When KAcCl4 [P4/mmm] is calculated with PET-OMat-S (machine-learned potential), the shear modulus (VRH average) is 12.05 GPa, the polycrystalline Young's modulus (Hill) is 31.25 GPa, the elastic stiffness coefficient c$_{11}$ is 53.00 GPa, the elastic stiffness coefficient c$_{12}$ is 26.26 GPa, the elastic stiffness coefficient c$_{13}$ is 11.87 GPa and the elastic stiffness coefficient c$_{33}$ is 35.01 GPa.
We ran Stillinger-Weber (force field) on CdHg5S2Se4 [P1] and found that its shear modulus (VRH average) is 22.47 GPa, its polycrystalline Young's modulus (Hill) is 59.51 GPa, its maximum zone-centre vibrational frequency of the computational cell is 344.2 1/cm, its mixing energy relative to Cd$_{3}$SSe$_{2}$ and Hg$_{3}$SSe$_{2}$ in the Cc structure is 0.928 meV per atom, its isotropic Poisson ratio (VRH) is 0.324 and its polycrystalline P-wave velocity is 3.357 km s⁻¹.